Simulation summary

Compound & Method & Remark & Acceptor energy level [eV] \\
\hline
cubic GaN crystal with 10^16.5 magnesium atoms per cubic centimeter, grown at 1000 °C and anion share 1 in a hydrogen ambient of 10^−1 bar and subsequently heat-treated at 900 °C & VASP (PBEsol with hybrid band edges) & hydrogen from H2 or its compound with the anion, whichever gives it the lower chemical potential & 0.127 \\
Cu2O, doped with 10^18 cm⁻³ Sr, grown at 900 °C with anion share 0.2 and 10^−2 bar of hydrogen, annealed at 400 °C & VASP (PBEsol) & hydrogen from H2 or its compound with the anion, whichever gives it the lower chemical potential & 0.145 \\